NbCoAl (Pnma), (100) facet, film thickness 9.0 Å by r2SCAN+rVV10 -> surface energy γ 2.80 J/m^2
SnSiTe3 (P-31m) by r2SCAN+rVV10 -> a-axis lattice constant 7.114 Å, unit-cell edge length c 7.208 Å, D_calc 5.568 g cm⁻³, average nearest-neighbor distance 2.591 Å, mean bond length at the Si site for 4-fold coordination 2.468 Å
TiNi2Al5, (100) surface slab, ~8 Å thick, indexed on the ordered crystal's axes, outermost Al replaced by Pt by HSE06 hybrid DFT -> work function 4.71 eV
K2LaYO4 (P2/m), potassium-site strontium (SrK) (site 2 of 2), 1 out of 8 by r2SCAN meta-GGA -> a-axis lattice constant 6.226 Å, lattice parameter b 3.567 Å, unit-cell edge length c 6.455 Å, average bond length at the dopant site (6 nearest neighbors) 2.621 Å, volume change per atom -1.647 %
wolframite InNbO4, indium-site silver (AgIn), 25% Ag doping by HSE06 hybrid DFT (remark: doubtful: the cells may differ in a second way, such as a distortion that only some of them made, so their differences needn't come from the stated change) -> average bond length at the dopant site (6 nearest neighbors) 2.164 Å
Al3GaP2As2 (P-1) by HSE06 hybrid DFT -> directionally averaged hole effective mass (harmonic mean) 0.212 m0, mixing enthalpy with respect to P21/m Ga2PAs and P21/m Al2PAs -5.192 meV/atom
Ba2SrAg6 (P6/mmm) by r2SCAN meta-GGA -> a-axis lattice constant 8.372 Å, unit-cell edge length c 4.253 Å
Al3As2Sb (Pm), neutral hydrogen interstitial (H(i)), 48 atoms/cell by HSE06 hybrid DFT -> computed largest E_g near the Fermi energy 1.519 eV, computed energy separation between the highest filled and lowest empty states 0.000 eV
CsRbAuCl (R3m), (11-20) surface, 14.4 Å film by HSE06 hybrid DFT -> E_vac − E_CBM 1.61 eV
PtAg3 (C2/m), (010) facet, film thickness 5.7 Å by r2SCAN+SOC -> computed bandgap energy 0.00 eV
Ga4Al4As7Sb (Cm), aluminum-site silicon (SiAl) (site 4 of 4), 1 out of 8 by r2SCAN meta-GGA -> computed largest E_g near the Fermi energy 0.669 eV, computed energy separation between the highest filled and lowest empty states 0.000 eV
Al2WO6 (P-31m), (11-20) surface, 7.2 Å film by HSE06 hybrid DFT (remark: doubtful: the cell's symmetry or starting geometry may have kept it from a lower structure) -> E_vac − E_CBM 4.71 eV
Ni5Al3 (Pbam), (100) surface, 7.4 Å film by BLYP (remark: doubtful: it includes the strain energy of another functional's geometry) -> surface energy γ 1.67 J/m^2
Sr3Bi2 (P-3m1), bismuth-site germanium (GeBi), 1 out of 12 by r2SCAN meta-GGA -> total spin moment per cell 0.992 μB, maximum atom-resolved spin moment 0.399 μB
MgF2, (110) surface slab, t ≈ 10 Å, outermost F atoms replaced with H by DFT (PBEsol) -> valence band maximum below the vacuum level 5.79 eV
CsRbHCl (R3m), (11-20) surface, 9.1 Å film by PBEsol+D3(BJ) -> valence band maximum below the vacuum level 3.35 eV
Cs2PbZn2S4 (C2/m), sulfur-site tellurium (TeS) (3-fold site), 1 out of 12 by WC (remark: doubtful: it includes the strain energy of another functional's geometry) -> substitution energy 1.09 eV
Ta5Rh4Pd (P4/mmm) by r2SCAN meta-GGA -> average DOS within approximately ±0.2 eV of the Fermi level 0.726 states/eV per atom
Sr2MgAu3Al4 (P-4m2), neutral gold-on-aluminum antisite defect (AuAl) (site 2 of 3), 30 atoms/cell by r2SCAN+SOC -> average DOS within approximately ±0.4 eV of the Fermi level 0.469 states/eV per atom
CsNaSb (I4/mmm), antimony-site arsenic (AsSb), 1 out of 10 by HSE06 hybrid DFT -> substitution energy 0.18 eV
RhCo (I41/amd), (100) facet, film thickness 5.4 Å by DFT (PBEsol) -> average DOS within approximately ±0.2 eV of the Fermi level 1.954 states/eV per atom, spin polarization ratio near the Fermi energy -35.79 %, maximum atom-resolved spin moment 1.913 μB
SnSi5 (P3m1), neutral silicon-on-tin antisite defect (SiSn) (site 2 of 2), 36 atoms/cell by DFT (PBEsol) -> average DOS within approximately ±0.4 eV of the Fermi level 0.102 states/eV per atom
Ru12AlGa2 (I4/m) by r2SCAN meta-GGA -> volume per atom 13.7 Å³ per atom
Sc6AsP2Sb3 (C2/m), neutral oxygen interstitial (O(i)), 36 atoms per supercell, pure elements as reference by r2SCAN+D3(BJ) (remark: doubtful: it includes the strain energy of another functional's geometry) -> E_f -1.91 eV
MoCo3Ni4 (I4/mmm), (100) surface, 3.5 Å film by DFT (PBEsol) (remark: doubtful) -> surface energy γ 2.74 J/m^2
LuPt5As (P4/mmm) by DFT (PBEsol) -> volume per atom 16.4 Å³ per atom
Hf3Fe8Ga (Cm) by r2SCAN meta-GGA -> a-axis lattice constant 8.516 Å, lattice parameter b 4.917 Å, unit-cell edge length c 8.502 Å
LiZrRhPb (F-43m), (110) facet, film thickness 13.7 Å by HISS+SOC -> E_vac − E_CBM 2.98 eV
EuLaI4 (C2/c), europium-site hafnium (HfEu), 1 out of 4 by HSE06 hybrid DFT -> spin polarization ratio near the Fermi energy 24.36 %, total spin moment per cell 23.67 μB, maximum atom-resolved spin moment 7.011 μB
PdGaF6 (P-1), neutral F vacancy (site 2 of 3), 32-atom cell, from the pure elements by r2SCAN+D3(BJ) -> E_f 2.59 eV
HfNbSe3Te (Pm) by rVV10 -> volume per atom 25.4 Å³ per atom
CaYPt4In2 (P-6m2), neutral calcium self-interstitial (Ca(i)), 32 atoms per supercell, pure elements as reference by PET-OMAD-S (machine-learned potential) -> E_f 0.43 eV